Calculated properties

Q: What does MACE-MPA-0 (machine-learned potential) give for P on the S site (PS) (site 1 of 2) in orthorhombic ordered Hg₀.₅Zn₀.₅S (space group Pna2₁) (1 in 16)?
A: The substitution energy is 1.14 eV.

Q: What does HSE06 hybrid DFT give for a neutral Ru vacancy (site 1 of 2) in Ca2Ru2O7 (space group Imma) (44-atom cell)?
A: The electronic density of states near the Fermi level (within about 0.4 eV) is 0.058 states/eV per atom, the spin polarisation near the Fermi level is 94.91 %, the total spin magnetic moment of the cell is 8 μ_B and the largest single-site spin moment (m_max) is 1.865 μ_B.

Q: What does HSE06 hybrid DFT give for a neutral W vacancy (next to 2 Mo and 6 W) in W8Mo (space group I4/mmm) (27-atom cell, W-rich) (remark: doubtful: it includes the strain energy of another functional's geometry)?
A: The defect formation enthalpy ΔHf is 4.30 eV.

Task: estimate the PBEsol+DMFT result for the (100) face of tetragonal MgMnCu₂S₄ (space group I4̄2m) (10.6 Å film).
Answer: largest paramagnetic-state d-shell local moment at long times 4.250 μ_B and instantaneous d-shell moment (maximum over sites) 4.328 μ_B